When tetragonal Ti4Ni4Zn2Ge5 in I-4 is calculated with HSE, the calculated band gap Eg is 0.64 eV.

When hexagonal ordered W0.5Mo0.5Se2 in P-6m2 (carriers: holes) is calculated with PBEsol, with HSE06's band energies, the hole mobility μh along the most favorable axis, calculated with full matrix elements is 1600 cm2/V·s, the in-plane hole mobility (basal plane) is 1600 cm2/V·s, the μh along c (tetragonal, trigonal or hexagonal) is 170 cm2/V·s, the product of the hole mobility and the 3/2 power of the relative DOS effective mass is 690 cm2/V·s, the momentum scattering time of holes is 330 fs and the p-type Seebeck coefficient magnitude predicted by that model for 10¹⁸ carriers/cm³ is 390 μV K⁻¹.

We ran r2SCAN+U, quasi-harmonic to first order on orthorhombic tungsten dioxide and found that its r2SCAN+U mean linear CTE at 300 K is 3.8 ppm/°C, its mean linear thermal expansion coefficient from 300 to 1000 K calculated with r2SCAN+U is 4.9 ppm/°C, its average Grüneisen parameter at 300 K (r2SCAN+U) is 0.95 and its (∂p/∂T)_V (300 K, r2SCAN+U) is 2.59 MPa/K. When WO2 (P21/c) is measured, the linear thermal expansion coefficient is 2.6 10⁻⁶/K (293 K).

When orthorhombic TlCuHfSe3 in Cmcm is calculated with r²SCAN, the calculated density is 7.91 g/cm³, the signed distance to the hull of all other phases (positive above) is -12 meV/atom and the E_coh per atom is 4.32 eV per atom.

When TaO(AsO4) in P4/n is calculated with TASK, the calculated smallest vertical gap minus fundamental gap at the TASK level is 0.22 eV.

When tetragonal Pd2CuZn2Al in P4/mmm is calculated with r2SCAN, from the optical spectrum, the plasma frequency of the conduction electrons is 7.71 eV.

When orthorhombic PaRuGe in Pnma is calculated with r²SCAN, the degree of current spin polarization (negative when minority-spin dominated) is 0.00 %, the smallest unscreened plasma frequency for any polarisation direction is 1.95 eV, the ħω_p (largest principal component) is 2.09 eV, the resistivity × mean free path (ρλ) is 26.2 10⁻¹⁶ Ω m², the resistivity × electron MFP, best axis is 23.9 10⁻¹⁶ Ω m² and the product of bulk resistivity and mean free path along the least favourable axis is 31.9 10⁻¹⁶ Ω m².

When InGaPb2 in P2/c is calculated with r²SCAN, the net magnetization is 0.00 μ_B/atom.

We ran Boltzmann equation in the hybrid HSE06 on Be2PN3 in Cmc21 (temperature: 300, grain: 20) and found that its mean phonon thermal conductivity at 300 K from Boltzmann transport with the HSE06 hybrid functional is 124.68 W/m-K, its lattice thermal conductivity along the least conductive direction at 300 K (BTE, HSE06) is 104.65 W/m-K, its κph anisotropy ratio (max/min, 300 K, HSE06-BTE) is 1.43, its avg. phonon linewidth/frequency (300 K, BTE, HSE06) is 0.19 %, its off-diagonal fraction κOD/κL at 300 K from phonon Boltzmann transport at the HSE06 level is 0.16 % and its average lattice thermal conductivity at 300 K for a grain size of 20 nm (HSE06) is 22.0 W/m-K.

We ran r²SCAN on BaLaNbVO6 in P-421m and found that its maximum atomic magnetic moment μ_max is 1.61 Bohr magnetons, its volume magnetization μ0M is 0.00 T, its absolute spin polarisation at the Fermi level is 0.00 % and its energy change from FM to the most stable non-FM ordering is -128 meV per magnetic atom.

When a rhombohedral ordered Mg0.5Cd0.5S(11-20) slab in R3m is calculated with r²SCAN, the IP is 6.42 eV.

We ran r²SCAN on cubic ordered In0.25Ga0.75Sb in P-43m and found that its modulus of elasticity in shear is 30 GPa and its modulus of elasticity in tension is 76 GPa.

When monoclinic Be2Zn7As6 in P21 is calculated with r²SCAN, the heat of formation is -0.19 eV per atom.

When Ca2Cu3O5 in Cmmm is calculated with r2SCAN+U, the net magnetization is 0.00 μ_B/atom.

When AlTa3O3N4 in Amm2 is calculated with r²SCAN, the heat of formation is -1.95 eV per atom.

When monoclinic Sr3Mg3Pt5TiO18 in C2 is calculated with HSE, the calculated band gap Eg is 3.82 eV.

We ran r²SCAN on tetragonal NbAu4 in I4/m and found that its maximum atomic magnetic moment μ_max is 0.78 Bohr magnetons, its volume magnetization μ0M is 0.15 T, its absolute spin polarisation at the Fermi level is 44 % and its energy change from FM to the most stable non-FM ordering is 35 meV per magnetic atom.

We ran r2SCAN+D4 on tetragonal NbMo7AsSe in P4mm and found that its calculated density is 9.13 g/cm³, its signed distance to the hull of all other phases (positive above) is 145 meV/atom and its density of states at the Fermi level is 0.58 per eV per atom.

We ran HSE on hollandite KV4O8 and found that its net magnetization is 0.38 μ_B/atom.

When perovskite MnVO3 in Pnma is calculated with r²SCAN, the cell volume per atom is 9.8 Å3/atom.

When hexagonal Li2CuSb in P63/mmc is calculated with Boltzmann equation in the hybrid HSE06 (remark: without scattering by electrons; metallic, and in good metals electrons carry most of the heat; the lattice part leaves out scattering by electrons, so may be too high), the κph anisotropy ratio (max/min, 300 K, HSE06-BTE) is 1.79, the lattice thermal conductivity along the least conductive direction at 300 K (BTE, HSE06) is 2.67 W/m-K and the mean phonon thermal conductivity at 300 K from Boltzmann transport with the HSE06 hybrid functional is 4.08 W/m-K.

We ran isotropic Eliashberg theory in PBEsol on tetragonal Li3Nb7Pd2 in P4/mmm and found that its Tc (isotropic Migdal–Eliashberg) is 3.2 K.

We ran r²SCAN on LuNi2Cd in Fm-3m and found that its cell volume per atom is 16.0 Å3/atom.

When orthorhombic CSe2 (carbon diselenide) in Cmce is calculated with HSE06+D3, the calculated band gap Eg is 2.60 eV.